Calculated properties

At the DFT-PBEsol level, Pt substituting for Pd (next to 2 Au and 10 Pd) in Pd7Au in Fm-3m (1 in 28) shows a substitutional energy of 0.0 eV. At the DFT-HSE06 level, a (110) film of Ru2Rh2NiAl5 (about 8 Å thick, with Cu for the outermost Ru) shows a computed VBM–CBM gap of 0.0 eV. According to DFT-r2SCAN, a (110)-oriented monoclinic Rb2Te5 surface in C2/m, monoclinic (20.2 Å thick layer) has a specific surface energy of 0.1 J/m^2. At the DFT-PBEsol level, a neutral O interstitial in Pd5Sn7 in I4mm (36-atom cell, Sn-rich) shows an E_f of -1.3 eV. At the DFT-HSE06 level, an aluminum atom occupying a platinum lattice site (AlPt) (site 2 of 3) in orthorhombic Y2Pt4NiGa3 in C222, orthorhombic (1 of 12 replaced) shows a substitutional energy of 1.3 eV. At the r²SCAN+SOC level, a tin atom occupying an indium lattice site (SnIn) (site 2 of 3) in hexagonal Ni6AuIn4Bi in P-6m2, hexagonal (1 of 12 replaced) (remark: doubtful: it includes the strain energy of another functional's geometry) shows a substitutional energy of 0.0 eV. At the HISS level, an indium atom occupying a zinc lattice site (InZn) (next to 4 S) in rhombohedral Mg2Zn2S3Se in R3m, rhombohedral (1 of 8 replaced) shows a computed energy gap between occupied and unoccupied states of 0.000 eV. According to HISS, the (0001) surface of SnTe2 in P-3m1 (5.7 Å film) has an ionization potential of 6.1 eV.